Task: estimate the MACE-MPA-0 (machine-learned potential) result for Co4Li2ScTa (R-3m).
Answer: lowest zone-center optical phonon frequency (negative if imaginary) 90.85 cm⁻¹

Task: estimate the r2SCAN+rVV10 result for AsO4P (Pnma) ((001) biaxial strain, ε = -2.4%) (remark: doubtful).
Answer: hole effective mass (harmonic mean over directions) 2.664 m0

Task: estimate the WC result for a sheet of WSSe (+2.4% biaxial strain in its plane) (remark: doubtful).
Answer: E_vac − E_VBM 5.74 eV

Q: What does HSEsol give for a 2D sheet of Cl2Ni?
A: The CBM depth below vacuum is 4.08 eV.

Q: What does PET-OMAD-S+D3(BJ) (machine-learned potential) give for I2MgO6 (P3) (remark: doubtful: it relaxed to a cell whose proportions differ from the given one's by over 8%)?
A: The average volume per atom is 12.7 Å3/atom.

Task: estimate the DFT (PBEsol) result for N2NbTa (Pmm2).
Answer: formation enthalpy -1.37 eV atom⁻¹

Q: What does DFT (PBE) give for GeO2Pd (P4/mmm)?
A: The calculated band gap E_g is 0.00 eV.

Task: estimate the MACE-MPA-0 (machine-learned potential) result for BaS4Sc2Zr (C2/m) ((001) biaxial strain, ε = +0.75%).
Answer: elastic strain energy 0.952 meV per atom and mean in-plane stress (negative in compression) 0.903 GPa

Q: What does PBE+rVV10L give for Hf4Se9TeZr (P3m1) (remark: doubtful: it includes the strain energy of another functional's geometry)?
A: The formation enthalpy is -1.27 eV atom⁻¹.

Q: What does hybrid DFT (HSE06) give for InO3Sc (P63/mmc)?
A: The calculated band gap E_g is 4.00 eV.

Task: estimate the DFT-LDA result for a 2D sheet of MoReS2Se2.
Answer: mean density of states in a window of roughly ±0.2 eV centred on E_F 0.466 states/eV per atom

Task: estimate the DFT (r2SCAN) result for MoNb (Cmmm) ((100) biaxial strain, ε = +3%).
Answer: maximum first-shell bond length around molybdenum 2.844 Å and perpendicular strain ε_⊥ along the (100) normal -2.180 %